4-layer WSe2 with mixed 3R/2H stacking (AbA BcB CbC AcA), site letters run upward through the stack, cations lowercase and anions uppercase by rev-vdW-DF2 with spin-orbit coupling (remark: not checked against measurements) => mean on-site electrostatic potential of layer 2 with respect to that of layer 1 (layers labeled from the bottom) -41.8 mV, mean on-site electrostatic potential of layer 3 with respect to that of layer 2 (layers labeled from the bottom) 0.0 mV, mean on-site electrostatic potential of layer 4 with respect to that of layer 3 (layers labeled from the bottom) 41.8 mV
5-layer stack of BN in Ab Ca Bc Cb Bc stacking, site letters run upward through the stack, cations lowercase and anions uppercase by optB86b-vdW (remark: not checked against measurements) => mean on-site electrostatic potential of layer 2 with respect to that of layer 1 (layers labeled from the bottom) -117.8 mV, mean on-site electrostatic potential of layer 3 with respect to that of layer 2 (layers labeled from the bottom) -141.3 mV, mean on-site electrostatic potential of layer 4 with respect to that of layer 3 (layers labeled from the bottom) -3.3 mV, mean on-site electrostatic potential of layer 5 with respect to that of layer 4 (layers labeled from the bottom) -23.8 mV
a stack of α-In2Se3-type In2S3 (fourfold side down), α-In2Se3-type In2S3 (fourfold side up) and α-In2Se3-type In2S3 (fourfold side up) (bottom to top) in AbBcA BaCcB CbAaC stacking, sites lettered from the bottom, anions in capitals by HSE06 on r2SCAN+rVV10 geometries (remark: not checked against measurements) => mean on-site electrostatic potential of layer 2 with respect to that of layer 1 (layers labeled from the bottom) 9.1 mV, mean on-site electrostatic potential of layer 3 with respect to that of layer 2 (layers labeled from the bottom) 1675.8 mV
a 3-layer stack of WSi2N4 in AbBcBbA BcCaCcB CaAbAaC stacking, sites lettered from the bottom, anions in capitals by LDA (remark: not checked against measurements) => mean on-site electrostatic potential of layer 2 with respect to that of layer 1 (layers labeled from the bottom) 140.6 mV, mean on-site electrostatic potential of layer 3 with respect to that of layer 2 (layers labeled from the bottom) 135.7 mV
5-layer stack of GaS in AbbA BccB AbbA BccB AbbA stacking, site letters run upward through the stack, cations lowercase and anions uppercase by r2SCAN+rVV10 (remark: not checked against measurements) => mean on-site electrostatic potential of layer 2 with respect to that of layer 1 (layers labeled from the bottom) -4.3 mV, transferred electron density Δn from layer 1 (lower) to layer 2 (upper) 0.49 ×10¹² cm⁻², mean on-site electrostatic potential of layer 3 with respect to that of layer 2 (layers labeled from the bottom) 11.6 mV, transferred electron density Δn from layer 2 (lower) to layer 3 (upper) -0.54 ×10¹² cm⁻², mean on-site electrostatic potential of layer 4 with respect to that of layer 3 (layers labeled from the bottom) -11.6 mV, transferred electron density Δn from layer 3 (lower) to layer 4 (upper) 0.54 ×10¹² cm⁻²
a 5-layer stack of WS2 in AbA CaC BcB CbC BcB stacking, sites lettered from the bottom, anions in capitals by HSE06 on r2SCAN+rVV10 geometries (remark: not checked against measurements) => mean on-site electrostatic potential of layer 2 with respect to that of layer 1 (layers labeled from the bottom) 55.0 mV, mean on-site electrostatic potential of layer 3 with respect to that of layer 2 (layers labeled from the bottom) 49.5 mV, mean on-site electrostatic potential of layer 4 with respect to that of layer 3 (layers labeled from the bottom) -0.4 mV, mean on-site electrostatic potential of layer 5 with respect to that of layer 4 (layers labeled from the bottom) -6.2 mV
5-layer stack of MoS2 in AbA BcB AbA BcB CaC stacking, site letters run upward through the stack, cations lowercase and anions uppercase by rev-vdW-DF2 (remark: not checked against measurements) => mean on-site electrostatic potential of layer 2 with respect to that of layer 1 (layers labeled from the bottom) -51.2 mV, mean on-site electrostatic potential of layer 3 with respect to that of layer 2 (layers labeled from the bottom) 60.2 mV, mean on-site electrostatic potential of layer 4 with respect to that of layer 3 (layers labeled from the bottom) -62.0 mV, mean on-site electrostatic potential of layer 5 with respect to that of layer 4 (layers labeled from the bottom) -71.2 mV
4-layer stack of H-MoTe2 in AbA CaC AbA BaB stacking, site letters run upward through the stack, cations lowercase and anions uppercase by r2SCAN+rVV10 (remark: not checked against measurements) => mean on-site electrostatic potential of layer 2 with respect to that of layer 1 (layers labeled from the bottom) 55.0 mV, transferred electron density Δn from layer 1 (lower) to layer 2 (upper) -1.64 ×10¹² cm⁻², mean on-site electrostatic potential of layer 3 with respect to that of layer 2 (layers labeled from the bottom) -49.0 mV, transferred electron density Δn from layer 2 (lower) to layer 3 (upper) 1.57 ×10¹² cm⁻², mean on-site electrostatic potential of layer 4 with respect to that of layer 3 (layers labeled from the bottom) -7.8 mV, transferred electron density Δn from layer 3 (lower) to layer 4 (upper) 0.11 ×10¹² cm⁻²
4-layer stack of InSe in AbbA BccB CbbC BaaB stacking, site letters run upward through the stack, cations lowercase and anions uppercase by rev-vdW-DF2 with spin-orbit coupling (remark: not checked against measurements) => mean on-site electrostatic potential of layer 2 with respect to that of layer 1 (layers labeled from the bottom) 9.7 mV, mean on-site electrostatic potential of layer 3 with respect to that of layer 2 (layers labeled from the bottom) 3.4 mV, mean on-site electrostatic potential of layer 4 with respect to that of layer 3 (layers labeled from the bottom) -27.8 mV
4-layer MoSe2 with AbA BcB CbC BcB stacking, site letters run upward through the stack, cations lowercase and anions uppercase by optB86b-vdW (remark: not checked against measurements) => mean on-site electrostatic potential of layer 2 with respect to that of layer 1 (layers labeled from the bottom) -41.5 mV, mean on-site electrostatic potential of layer 3 with respect to that of layer 2 (layers labeled from the bottom) -1.7 mV, mean on-site electrostatic potential of layer 4 with respect to that of layer 3 (layers labeled from the bottom) -8.9 mV